{"formula": "tetragonal VCoNiGa", "sg": "I-4m2", "xc": "r²SCAN", "mean Bader charge (V) [e]": 1.04, "mean Bader charge (Co) [e]": -0.45, "mean Bader charge (Ni) [e]": -0.64, "mean Bader charge (Ga) [e]": 0.06}
{"formula": "monoclinic Ac₄AsSe₂S", "sg": "P2/m", "xc": "r2SCAN+rVV10", "formation energy [eV/atom]": -2.14}